First-principles data

Within DFT-HSE06, a Ta substitutional on Zr next to a Ca substitutional on Zr in monoclinic zirconia (in its lowest form at each charge) (remark: not checked against measurements) is found to have a formation enthalpy change ΔHf of the defect (q = -1, EF = E_VBM) at -1.5% hydrostatic volumetric strain of 73 meV, a formation enthalpy change ΔHf of the defect (q = -1, EF = E_VBM) at +1.5% hydrostatic volumetric strain of -67 meV, a strain-induced shift in formation energy under -2% in-plane biaxial strain on (001), q = -1, EF = E_VBM of 201 meV, a strain-induced shift in formation energy under +2% in-plane biaxial strain on (001), q = -1, EF = E_VBM of -177 meV, a ΔEf (q = -1, EF = E_VBM) at -1% strain under uniaxial stress along [100] of 55 meV and a ΔEf (q = -1, EF = E_VBM) at +1% strain under uniaxial stress along [100] of -57 meV.

F at a vacancy trap on the Si sublattice of vanadium disilicide (space group P6222) (F next to 2 V and 4 Si, including the vacancy's formation, F taken from HF with release of H2, removed Si referred to the pure element) was studied in DFT-r2SCAN (remark: not checked against measurements), where its energy of solution ΔE_sol (ZPE not included) equals 3.34 eV and its E_sol (with ZPE) equals 3.28 eV.

Within LAK on r²SCAN geometries, a Zn atom (bonded to 4 O at 1.91 to 2.03 Å) in amorphous In-Zn oxide (In:Zn = 1:3) (defect-free, quenched sample 7) (remark: such values missed their lab check; a learned potential made the glass) is found to have a ⁶⁷Zn quadrupolar coupling constant C_Q of -16.1 MHz.

the gas-phase reaction InCp + N2H4 = In(NH2NH) + CpH was studied in PW6B95-D3(BJ)//ωB97X-D3(BJ), where its ΔrH(298 K) equals 119.6 kJ mol⁻¹.

Within rev-vdW-DF2, an ordered monolayer of the phosphonic acid C6H2F5O3P (R-PO(OH)2 → RPO3H* + H*, R = pentafluorophenyl, H* on a surface anion) on bare α-Al2O3(0001) (2.56 molecules per nm², 1 per cell) (remark: not checked against measurements; protons moved, so the layer isn't quite the equation's product; includes a rearrangement of the surface) is found to have a SAM formation energy per molecule vs the unfunctionalized surface and gas-phase precursor (negative if exothermic) of -4.67 eV and a reaction energy per unit area relative to the uncoated surface and gas-phase molecules (negative = favorable) of -11.9 eV/nm².

perovskite BaTiO3 with 1 Ta for Ti and 1 N for O in 8 formula units (lowest arrangement found, stress-free, space group Cm, pseudocubic axes a ≤ b ≤ c) was studied in DFT (LDA) (remark: not checked against measurements), where its a-axis length equals 3.957 Å, its cell parameter along the b axis equals 3.957 Å, its unit-cell edge length c equals 3.985 Å, its Vf.u. equals 62.39 Å^3, its mean angle subtended at a shared anion by adjacent octahedral cations equals 174.1 ° and its maximum deviation from 90° of the angles between lattice vectors equals 0.1 °.

the •Si≡Si3 defect near the HfO2/Si(001) interface (0.7 Å into the Si from interface 2, the lower (001) face of Si against HfO2, total charge 0, reaction: among the atoms of Si-H + HCl, a step that breaks Si-H, O-H and Hf-Cl and forms Si-Cl, Hf-Cl, Hf-H and H-H) was studied in DFT-HSE06 (remark: one path at one site in one model; a more direct path may be much lower; not checked against measurements), where its transition-state energy relative to the isolated neutral passivated site and gas-phase HCl equals 1.49 eV.

Within ωB97X-D3(BJ), the reactant complex of the gas-phase oxidative addition Rh(C2H4)Cp + HF → RhH(C2H4)CpF (singlet) is found to have a r(F–H) of the scissile bond of 0.94 Å, a MBO of the F–H bond that breaks in the reaction of 0.90, a Rh–F separation for the bond created by the reaction of 2.39 Å, a Mayer bond order for the rhodium–fluorine bond established in the course of the reaction of 0.17, a Rh–H separation for the bond created by the reaction of 2.42 Å and a Mayer bond order for the rhodium–hydrogen bond established in the course of the reaction of 0.00.

interstitial O near the interface of amorphous Al2O3 on β-Ga2O3(-201) (4.2 Å into the β-Ga2O3 from interface 1, bonded to 2 O at charge +2, bonded to 3 Ga at charge -2, Fermi level at the VBM of β-Ga2O3, against O2 molecules) was studied in HISS (remark: one site in one model; its depth differs with its charge; not checked against measurements), where its E^f (q = +1) equals 0.22 eV.

VCl4 + Si2H6 → VHCl3 + SiH3SiH2Cl (gas-phase ligand exchange) was studied in CCSD(T)//ωB97X-D3(BJ) (remark: not checked against measurements; its basis overbinds saddles with such heavy atoms, so the barrier is probably too low), where its H(TS) − H(separated reactants) at 298 K on the doublet (S = 1/2) surface equals 105.0 kJ mol⁻¹.

Within HISS, extra N atom at an interstitial site near the amorphous Al2O3/amorphous InGa3Zn2O8 interface (0.7 Å into the amorphous InGa3Zn2O8 from interface 2, bonded to 1 In + 2 O at charge +3, bonded to 1 Ga + 1 O + 2 Zn at charge -1) (remark: one site in one model; shallow levels aren't counted; includes a wider rearrangement of the stack; a more oxidized form may be more stable) is found to have an equilibrium trap charge state with EF at Ev of a-InGa3Zn2O8 of 3 e and a thermodynamically stable charge state for EF at the a-InGa3Zn2O8 CBM of 0.00 e.

the elementary step H2O(ads) + I(ads) → HI(ads) + OH(ads) on D023-ZrAl3(110) (Al termination) was studied in harmonic transition-state theory on rev-vdW-DF2 (remark: this method missed its lab check on barriers), where its common logarithm of the rate constant of the forward reaction in s⁻¹ per site, at 200 °C and unit coverages equals 5.6, its common logarithm of the rate constant of the forward reaction in s⁻¹ per site, at 300 °C and unit coverages equals 6.7, its common logarithm of the rate constant of the forward reaction in s⁻¹ per site, at 400 °C and unit coverages equals 7.5 and its log10 of the site-normalized backward rate constant in s⁻¹ at unit coverages, 300 °C equals 10.3.

Within r²SCAN on HSE06 geometries, an Ir interstitial in gallium nitride (charge 0, spin 1/2, about Cs symmetry, nucleus: Ga with 4 N at 1.88 to 1.96 Å, 3.63 Å from the atom with the most spin, mean of 2 alike) (remark: the isotropic part lacks core polarization; in a test radical the isotropic part was over 25% off the all-electron value) is found to have an A_iso(⁶⁹Ga) of 2.31 MHz and a dipolar hyperfine coupling T(⁶⁹Ga) (A∥ = A_iso + 2T) of 3.45 MHz.

the short-circuited Al(110)/Pca2_1-ZrO2(001)/Al(110) heterostructure (8 cation planes thick, fcc Al strained to fit the film, abrupt single-domain model, polarization counted from cubic fluorite, polarized from bottom to top, with one O moved from the film's outermost layer into the electrode at the bottom interface, one per 80 Å², neutral cell) was studied in PBEsol with a finer k-mesh on r²SCAN+rVV10 geometries (remark: the same calculation in r2SCAN+rVV10 missed its lab check; the electrode is strained by up to 6.5%; an electrode reconstructed), where its reaction energy for oxygen transfer from the film into the electrode equals 0.86 eV.

Within DFT-HSE06, an O atom (bonded to 1 W at 1.78 Å and 2 Zn at 2.07 to 2.30 Å; bonded to the added W; 5.3 Å into the amorphous InGaZnO4 from the interface) at W on Ga's site with added H (charge +4; 6.7 Å into the amorphous InGaZnO4 from the interface) in a stack of amorphous Al2O3 on amorphous InGaZnO4 (remark: one small model of the interface; includes a wider rearrangement of the stack) is found to have a q_O (IAO, ground state) of -0.79 e.

A Ta substitutional on Hf next to a Sn substitutional on Hf in monoclinic hafnium oxide (charge 0, spin 1/2, about C1 symmetry, nucleus: O with 2 Hf at 2.03 to 2.10 Å and 1 Sn at 2.05 Å, 2.05 Å from the atom with the most spin) was studied in PBEsol on HSE06 geometries (remark: this charge is never the stable one), where its isotropic hyperfine parameter a for ¹⁷O equals -53.9 MHz, its anisotropic part b of the ¹⁷O hyperfine interaction (A∥ = a_iso + 2b) equals -8.58 MHz, its quadrupolar coupling constant χ of oxygen-17 equals -2.35 MHz and its net spin within the atom's Voronoi cell equals 0.057 electrons.

Within r²SCAN+rVV10, the reaction Si(SiH3)4(g) + H* → Si(SiH3)3* + SiH4(g) (exchange with a surface group; the two bonds swap partners) at a surface Ge atom next to Si on H-passivated Si(001)-(2×1) (2.36 nm² cell) (remark: not checked against measurements) is found to have an E_ads of the unreacted molecule (negative = bound) of -0.50 eV and a reaction energy ΔE, separated reactants → separated products of -0.65 eV.

Within DFT-HSE06, an N vacancy decorated with 2 H atoms in the interfacial region of Al2SiO5 on GaN(0001) (1.5 Å into the GaN from interface 1, the Ga face, (0001), of GaN against Al2SiO5) (remark: one site in one model; the defect moves or rebonds away from this site) is found to have a total spin magnetization in charge state +3 of 0.00 μ_B.

substitutional Zn on an Hf site near the amorphous HfO2/amorphous InGaZn4O7 interface (5.9 Å into the amorphous HfO2 from interface 1, at a site bonded to 6 O, Fermi level at the VBM of amorphous InGaZn4O7, against hcp Zn and hcp Hf) was studied in HISS (remark: one site in one model; includes a wider rearrangement of the stack; not converged with the cell's size; a hybrid's energy for a metal is a doubtful reference; not checked against measurements), where its E^f (q = 0) equals 10.07 eV.

a shorted capacitor of polar (Pca21) HfO2 (111) between Ru(0001) electrodes (6 cation planes thick, hcp Ru strained to fit the film, abrupt single-domain model, polarization counted from cubic fluorite, polarized from bottom to top, with one O vacancy just above cation plane 4 from the bottom (by its place in the cubic fluorite), on a site that is fourfold in the bulk, one per 45 Å², neutral cell, planes counted from the interface that the polarization points away from) was studied in r²SCAN+rVV10 (remark: not checked against measurements), where its band shift ΔE in cation layer 1 (defective minus pristine, Fermi levels aligned) equals -0.01 eV, its band shift ΔE in cation layer 2 (defective minus pristine, Fermi levels aligned) equals -0.05 eV, its band shift ΔE in cation layer 3 (defective minus pristine, Fermi levels aligned) equals -0.09 eV, its band shift ΔE in cation layer 4 (defective minus pristine, Fermi levels aligned) equals 0.13 eV, its band shift ΔE in cation layer 5 (defective minus pristine, Fermi levels aligned) equals -0.05 eV and its band shift ΔE in cation layer 6 (defective minus pristine, Fermi levels aligned) equals -0.02 eV.

the decomposition of AlH(CH3)2* to AlH(CH3)* + CH3* on the (110) face of CoAl terminated by both aluminum and cobalt and carrying 14.3 Al adatoms per square nanometer (0.91 nm² cell) was studied in r²SCAN+rVV10//rev-vdW-DF2 (remark: the same calculation in rev-vdW-DF2 missed its lab check on clean surfaces' barriers; the slab's lower magnetic state isn't used), where its activation energy of the reverse reaction from the separately adsorbed products equals 0.50 eV and its energy of the activated complex relative to the reactant in the gas phase equals -1.78 eV.

Within DD-PBE0 on HSE06 geometries, a Sc substitutional on Al next to a Ca substitutional on Al in aluminum nitride (charge 0, spin 1/2, about C1 symmetry, nucleus: Al with 4 N at 1.85 to 1.90 Å, 1.9 Å from the atom with the most spin) is found to have a ²⁷Al CQ of 6.27 MHz and a net spin within the atom's Voronoi cell of -0.005 electrons.

The reaction O-H* + BCl3 + H2O → O-BCl2* + HCl + H2O (first ligand exchange) on hydroxylated α-cristobalite SiO2(101) (single silanols, 4.9 OH/nm²) (1.63 nm² cell) was studied in transition-state theory on HSE06-D3(BJ)//r²SCAN+rVV10 (remark: r2SCAN+rVV10 missed its lab check on barriers; the products lie above the transition state), where its lg(k/s⁻¹) from an intermediate at 100 °C equals 7.1, its lg(k/s⁻¹) from an intermediate at 200 °C equals 8.6, its lg(k/s⁻¹) from an intermediate at 300 °C equals 9.6 and its lg(k/s⁻¹) from an intermediate at 400 °C equals 10.2.

Within PBE0-D3(BJ)//ωB97X-D3(BJ), the gas-phase dissociative ionization e⁻ + MnEt(CO)4 → MnEt(CO)3 + CO⁺ + 2 e⁻ (remark: not checked against measurements) is found to have a thermodynamic threshold energy at 0 K of 15.50 eV.

*CH3CH(CH3)OH → *CH3C(CH3)OH + *H on PF3*-precovered Ru(0001), 2.9 PF3* nm⁻² (1.02 nm² cell) was studied in optB88-vdW//rev-vdW-DF2 (remark: the same calculation in rev-vdW-DF2 missed its lab check on clean surfaces' barriers; any barrier to entering the layer is left out), where its energy of the activated complex relative to the reactant in the gas phase equals -0.30 eV.

SiCl4 adsorbed on (112)-oriented, Si-terminated tetragonal MoSi2 after prior adsorption of 6.5 Br atoms/nm² (1.24 nm² cell) was studied in r²SCAN+rVV10//rev-vdW-DF2 (remark: the same calculation in rev-vdW-DF2 missed its lab check on clean surfaces; the surface itself rearranges; the layer has a lower arrangement that the search missed), where its surface binding energy of the adsorbate, Eb (negative if bound) equals -0.40 eV and its coverage-induced change in adsorption energy from the clean surface (positive if weaker) equals 0.03 eV.

An Au interstitial in wurtzite cadmium selenide was studied in r²SCAN+rVV10 with HSE06 band edges + a hydrogenic model with r²SCAN's band mass (remark: a lower state may be missing; spin-orbit coupling matters here, and is left out; less sure for a partly filled d or f shell), where its E(0/+1) - E_VBM equals 1.57 eV and its donor ionization energy (0/+1) equals 0.02 eV.

An O atom (bonded to 3 Ga; to 2 Ga without the defect; 3.33 Å from the defect) at interstitial H (charge -1; as a hydroxyl; nearest metals Ga at 2.5 Å, Ga at 2.7 Å, Ga at 3.1 Å, Ga at 3.3 Å and Ga at 3.3 Å) in amorphous ternary oxide containing gallium and zinc in a mole ratio of 2 to 1 was studied in HSE06 on r²SCAN geometries (remark: such values missed their lab check; a learned potential made the glass; metals trap two of the electrons; includes a lasting rearrangement of the glass), where its ¹⁷O quadrupole coupling C_Q (eQV_zz/h) equals 6.41 MHz.

A H interstitial next to a monovacancy in carbon (space group Fd-3m) (net spin 1 μB at charge 0 and 2 μB at charge -1) was studied in HISS (remark: may be a broken-symmetry spin state; this method missed its lab check), where its acceptor ionization energy (−1/0) equals 2.88 eV and its E_CBM - E(−1/0) equals 3.14 eV.

An N atom (bonded to 6 Ti at 2.02 to 2.15 Å; 3.0 Å from the defect's centre; 4.2 Å into the electrode from the electrode's other outer plane) at O on N's site (4.2 Å into the electrode from the electrode's outer plane) in a stack of TiN(001)–amorphous SiO2–TiN(001) junction with O added at an areal density of 1.7 nm⁻² was studied in PBEsol ΔSCF on r²SCAN geometries (remark: atoms' shifts narrowly missed their lab check; one small model of the interface), where its N 1s BE (vs. EF, calibrated to one measured line) equals 397.60 eV, its N 1s core-level shift (CLS) referenced to the mean binding energy within the electrode in the absence of the defect equals 0.16 eV, its initial-state contribution to the N 1s core-level shift relative to the mean line position inside the electrode without the defect equals 0.13 eV and its ΔEB(N 1s), final-state component, with zero at the mean line inside the electrode of the defect-free stack equals 0.03 eV.

Within DFT-PBEsol, the band of the bend of CH bonded to two C and two Mo (mixed with the C-C stretch of CH bonded to two C and Mo; the highest in wavenumber of 7 such; one mode per cell) at the reacting site before the step C5H5* → C5H4* + H* (earlier: Cp is adsorbed alone) on bare Mo(110) (1.1 nm² cell) (remark: such values missed their lab check in r2SCAN+rVV10) is found to have a ν̃_harm of 1306 cm⁻¹.

The reaction N-H* + Ta(OEt)5 → N-Ta(OEt)4* + EtOH (first ligand exchange) on (0001) surface of β-Si3N4 covered with NH2 (6.0 nm⁻²) and NH (6.0 nm⁻²) (1.50 nm² cell) was studied in HSE06-D3(BJ)//r²SCAN+rVV10, where its slab ε_LUMO referenced to the vacuum level (after the step, any evolved gas removed) equals -0.77 eV.